First-principles data

PBEsol gives monoclinic ZnSbAs₂ [#8] a mean distance from the Zn site to its 5 nearest neighbours of 2.559 Å.